DFT results

When a Ga atom (bonded to 4 O at 1.83 to 1.87 Å) in non-crystalline InGaZnO4 (quenched, defect-free, sample ID 1) is calculated with HSE06 on r²SCAN geometries (remark: such values missed their lab check; a learned potential made the glass), the quadrupole coupling C_Q of ⁷¹Ga is -7.5 MHz.